{"formula": "hexagonal boron nitride", "case": "point defect C_i", "xc": "r2SCAN+rVV10", "remark": "this charge state isn't settled", "Bader charge of the C atom (defect charge 0) [e]": -0.59}
{"formula": "clean TiN(100)", "case": "reaction RuO4 → RuO3* + O* at a full inhibitor layer of N,N-dimethylaniline (bound by PhNMe2 → C8H10N* + ½ H2; 2.2 per nm²), simulation cell cross-section 1.78 nm²", "xc": "rev-vdW-DF2//r2SCAN+rVV10", "remark": "not checked against measurements; its electronic state is in doubt", "reaction energy (from the separated reactants to the adsorbed products) [eV]": -4.65}
{"formula": "gaseous GeMe(NH2)", "case": "name: amido(methyl)germanium", "xc": "CCSD(T)//ωB97X-D3(BJ)", "remark": "not checked against measurements", "vertical ionization energy [eV]": 8.63, "adiabatic ionization energy [eV]": 8.23}
{"formula": "gaseous Pd(PF3)2⁺", "case": "doublet, cation of: bis(trifluorophosphine)palladium", "xc": "ωB97X-D3(BJ)", "Hirshfeld charge on the Pd atom [e]": 0.54, "Hirshfeld charge on each trifluorophosphine ligand [e]": 0.23, "Hirshfeld spin population on the Pd atom": 0.87, "Hirshfeld spin population on each trifluorophosphine ligand": 0.06}